DFT results

When SnAu2Gd2 [P4/mbm] is calculated with r2SCAN meta-GGA, the states at Fermi level with spin-orbit coupling is 0.39 per eV per atom.

We ran r2SCAN meta-GGA on PdNiLaCa [Amm2] and found that its volume is 23.3 Å³/atom.

When MgFeSi2O6 [C2/c] is calculated with r²SCAN+U, the elastic constant (C11) is 205 GPa, the elastic constant (C12) is 91.8 GPa, the elastic constant (C13) is 95.9 GPa, the elastic constant (C22) is 162 GPa, the elastic constant (C23) is 79.2 GPa and the elastic constant (C33) is 221 GPa.

When Ba5As2 [C2/c] is calculated with r²SCAN+rVV10, the states at the Fermi level is 0.50 per eV per atom.

We ran r2SCAN meta-GGA on Bi2GaAu3 [Imm2] and found that its energy of formation is -0.02 eV/atom.

We ran r2SCAN meta-GGA on MgH2S2O8 [P21/c] and found that its gap slope with pressure is 102 meV/GPa, its calculated gap slope with log volume is -3.33 eV, its calculated least direct gap slope with log volume is -3.33 eV and its hydrostatic bulk modulus is 32.5 GPa.

When Ag2SbTe3 [Immm] is calculated with r²SCAN+rVV10, the field gradient Vzz (Sb) is -5.57 ×10²¹ V/m², the field gradient's asymmetry (Sb) is 0.11, the quadrupole coupling size (Sb) is 73.1 MHz and the highest NQR line (Sb) is 21.9 MHz.

We ran r2SCAN meta-GGA on AlAu6Mg8 [R-3] and found that its width of hyperbolic range is 0.00 eV and its mean interband ε2 from 800 to 2500 nm is 27.

When Rb2BiCu3F12 [C2/m] is calculated with r²SCAN+U, the volume is 15.1 Å³/atom.

When SrAlSiH [P3m1] is calculated with r2SCAN meta-GGA, the mean Bader basin volume (Sr) is 19.1 Å³, the mean Bader basin volume (Al) is 8.3 Å³, the mean Bader basin volume (Si) is 38.9 Å³ and the mean Bader basin volume (H) is 10.3 Å³.

When CsRe(H3PO4)(HPO4)2 [P-1] is calculated with r2SCAN meta-GGA, the electrons per atom (filled shells, P 3p) is 1.1, the band centre from the valence band top (filled shells, P 3p) is -7.42 eV, the electrons per atom (filled shells, O 2p) is 5.0 and the band centre from the valence band top (filled shells, O 2p) is -5.14 eV.

We ran r2SCAN meta-GGA on InHf3N [Cmcm] (remark: metallic, and in good metals electrons carry most of the heat) and found that its electronic thermal conductivity by Wiedemann Franz at 300 K is 24 W/(m K), its bulk over shear modulus is 1.77, its longitudinal sound speed is 4.59 km/s, its transverse sound speed is 2.60 km/s, its mean sound speed is 2.89 km/s, its Debye temperature is 331 K and its minimum lattice thermal conductivity is 0.80 W/(m K).